a free-standing (001) film of 6 cation layers cut from tetragonal (P42/nmc) HfO2, indexed on a 3.6 × 3.6 × 5.2 Å cell, in-plane lattice relaxed, with areas as cut, bare
functional: r2SCAN+rVV10
remark: not checked against measurements; the film left that phase as it relaxed, and what it became depends on the search
average cation Bader charge in cation layer 1 from the surface (averaged over both surfaces): 2.60 e
average cation Bader charge in cation layer 2 from the surface (averaged over both surfaces): 2.64 e
average cation Bader charge in cation layer 3 from the surface (averaged over both surfaces): 2.65 e

slab model of the tetragonal Hf0.5Zr0.5O2 (112) surface (P42/nmc, free-standing, 12 cation layers), indices defined for lattice constants 3.6, 3.6, 5.2 Å, hafnium and zirconium occupying alternate planes, nothing adsorbed
functional: r2SCAN+rVV10
remark: not checked against measurements; it may have no barrier to the lower form; only metastable
average cation Bader charge in cation layer 1 from the surface (averaged over both surfaces): 2.59 e
average cation Bader charge in cation layer 2 from the surface (averaged over both surfaces): 2.64 e
average cation Bader charge in cation layer 3 from the surface (averaged over both surfaces): 2.68 e
average cation Bader charge in cation layer 4 from the surface (averaged over both surfaces): 2.67 e
average cation Bader charge in cation layer 5 from the surface (averaged over both surfaces): 2.68 e
average cation Bader charge in cation layer 6 from the surface (averaged over both surfaces): 2.68 e